First-principles data

zinc-blende BeS (space group F-43m), Bi substituting for Be, 1 in 16 | WC (remark: doubtful: the moment doesn't fit the electron count, so bands are partly filled on this k-mesh) | net μ_spin per cell 0.897 μB | largest atomic spin magnetic moment 0.171 μB
Hf4O (space group R-3, #148), neutral Hf vacancy (V_{Hf}) (13-fold site), O-rich limit, 30-atom supercell | SevenNet-0 (machine-learned potential) | formation energy 0.43 eV
CoAuSn6 (space group R-3), (11-20) surface, 12.6 Å film | r2SCAN | specific surface energy 0.62 J m⁻²
SnMoS3Se (space group C2/m, #12) | r2SCAN | average DOS within approximately ±0.4 eV of the Fermi level 0.403 states/eV per atom